Calculated properties

At the DFT (PBEsol) level, Cu4PdNb (F-43m) (remark: without LO-TO splitting) shows a highest zone-center phonon frequency of 384 cm-1.